r²SCAN+rVV10 predicts that Al(111) deposited on TlBiS2(10-14), fit 2 has a shortest interatomic distance across the interface of 2.41 angstrom and an interface dipole Δ of 0.320 eV.
r²SCAN+rVV10 gives baddeleyite-type HfO2(001) covered by Cu(111) an interfacial distance of 1.75 angstrom.
r²SCAN+rVV10 with HSE06 band edges gives Fm-3m MgO(100) on R-3m Bi2Te3(0001) a valence band lineup (MgO measured from Bi2Te3) of -1.34 eV and a conduction band lineup (MgO measured from Bi2Te3) of 5.10 eV.
a dielectric-dependent hybrid + SOC predicts that a KSb0.5Ta0.5O3/Pb0.5Sr0.5TiO3 heterostructure grown on KSb0.5Ta0.5O3(001) (remark: this method failed a lab check: barrier for electrons) has a conduction band lineup (Pb0.5Sr0.5TiO3 measured from KSb0.5Ta0.5O3) of -0.940 eV.
HSE06 + SOC predicts that a Si/Ge0.59375Si0.40625 heterostructure grown on Si(001) has a conduction band lineup (Ge0.59375Si0.40625 measured from Si) of 0.210 eV, a valence band lineup (Si measured from Ge0.59375Si0.40625) of -0.620 eV, a calculated band gap of Si of 1.12 eV and a calculated band gap of Ge0.59375Si0.40625 of 0.713 eV.
r²SCAN+rVV10 with HSE06 band edges gives the VN(100)/CsS(101) interface (remark: this method failed a lab check: a barrier's change between two metals on one substrate) an E_c − E_F at the interface of 0.247 eV and an E_F − E_v at the interface of 2.46 eV.
r²SCAN+rVV10 gives Fd-3m LiGa(111) on P4/nmm CuMnAs(100) a work of separation (WoS) of 1.23 J/m^2, a shortest interatomic distance across the interface of 2.48 angstrom and a work function difference (LiGa minus CuMnAs) of -1.24 eV.
r²SCAN+rVV10 with HSE06 band edges predicts that the Zr(0001)/single-layer WSe2 contact (remark: this method failed a lab check: a barrier's change between two contacts, against spectra) has an E_c − E_F at the interface of 0.594 eV and an E_F − E_v at the interface of 1.16 eV.